First-principles data

Calculations on TiSiC₂ [P-4m2] (-2% biaxial strain in the (110) plane) with GGA-PBE yield a mh* (harmonic average over directions) of 1.165 mₑ.
With GLLB-SC, we obtain for K2HgO2 [I4/mmm] (remark: doubtful) a mh* (harmonic average over directions) of 3.249 mₑ.
Calculations on BGaAl₂N₄ [I-4] with GGA-PBEsol yield a mh* (harmonic average over directions) of 0.616 mₑ, a Hill-averaged shear modulus GH of 144.5 GPa, an aggregate Young's modulus Y (VRH) of 358.7 GPa, a C11 of 358.1 GPa and a C12 of 162.3 GPa.
With GFN1-xTB (tight binding), we obtain for c-BP a mh* (harmonic average over directions) of 0.239 mₑ.
With GGA-PBEsol, we obtain for Li₂CN₂ [I4/mmm] (at 9 GPa) a mh* (harmonic average over directions) of 0.980 mₑ, a C11 of 84.85 GPa, a C12 of 71.68 GPa, a C13 of 83.49 GPa and a C33 of 223.9 GPa.
With DFT-LDA, we obtain for BaLiAs [P-6m2] (at 1.5 GPa) a mh* (harmonic average over directions) of 0.127 mₑ.
Calculations on fluorite CaF₂ (-2% biaxial strain in the (001) plane) with PBE+D3(BJ) yield a mh* (harmonic average over directions) of 1.902 mₑ, an elastic strain energy of 7.050 meV per atom and a mean in-plane stress σ∥ (positive = tensile) of -3.796 GPa.
With GGA-PBE, we obtain for zinc-blende GaN [F-43m] a mh* (harmonic average over directions) of 0.361 mₑ. In experiments on GaN (wurtzite, P63mc), the hole mass is 0.8 m_e (approximate).
Calculations on NaSbN₂ [R-3m] with SCAN yield a mh* (harmonic average over directions) of 1.768 mₑ.
With r²SCAN, we obtain for HfSiC₂ [P3m1] a mh* (harmonic average over directions) of 0.855 mₑ.
With DFT-LDA, we obtain for Sc2AlN3 [I4/mmm] (+4.5% uniaxial strain along [001]) (remark: doubtful: the gap is so narrow that the bands may be inverted) a mh* (harmonic average over directions) of 0.318 mₑ.
With WC, we obtain for zinc-blende CdS [F-43m] (+1.2% biaxial strain in the (001) plane) a mh* (harmonic average over directions) of 0.264 mₑ, an elastic strain energy of 1.014 meV per atom and a mean in-plane stress σ∥ (positive = tensile) of 0.526 GPa. Experiment gives unstrained CdS (phase not stated) a hole mass of 0.8 m_e (weighted average).
With SCAN, we obtain for half-Heusler NiHfSi a mh* (harmonic average over directions) of 0.676 mₑ, a Hill-averaged shear modulus GH of 99.23 GPa, an aggregate Young's modulus Y (VRH) of 249.4 GPa, a C11 of 303.4 GPa and a C12 of 104.6 GPa.
Calculations on CaAl2Si2-type Mg₂BaAs₂ with DFT-LDA yield a mh* (harmonic average over directions) of 0.249 mₑ.
Calculations on wurtzite AlN [P63mc] (-1.5% biaxial strain in the (0001) plane) with r²SCAN yield a mh* (harmonic average over directions) of 0.779 mₑ.
Calculations on TiSi₃C₄ [P3m1] with GGA-PBEsol yield a mh* (harmonic average over directions) of 0.724 mₑ, a Hill-averaged shear modulus GH of 91.10 GPa, an aggregate Young's modulus Y (VRH) of 237.9 GPa, a C11 of 414.4 GPa and a C12 of 111.5 GPa.
With GGA-PBEsol, we obtain for spinel Al₂CdS₄ a mh* (harmonic average over directions) of 0.654 mₑ.
Calculations on Rb₂CsCl₃ [P-3m1] with GGA-PBEsol (remark: doubtful) yield a mh* (harmonic average over directions) of 1.491 mₑ.
With mBJ, we obtain for MgGeO3 [R-3c] (remark: doubtful) a mh* (harmonic average over directions) of 1.509 mₑ.
With GGA-PBE, we obtain for fluoroperovskite CaCsF₃ (remark: doubtful) a mh* (harmonic average over directions) of 3.654 mₑ.
Calculations on sellaite (MgF₂) (+1% uniaxial strain along [001]) with GGA-PBE yield a mh* (harmonic average over directions) of 3.116 mₑ.
With WC, we obtain for cubic SrF2 [Fm-3m] (+0.75% biaxial strain in the (110) plane) (remark: doubtful) a mh* (harmonic average over directions) of 2.143 mₑ.
Calculations on c-BN (+1% biaxial strain in the (110) plane) with mBJ yield a mh* (harmonic average over directions) of 0.557 mₑ.
Calculations on antifluorite K₂Te (+2% uniaxial strain along [001], other dimensions held) with SCAN (remark: doubtful) yield a mh* (harmonic average over directions) of 6.183 mₑ.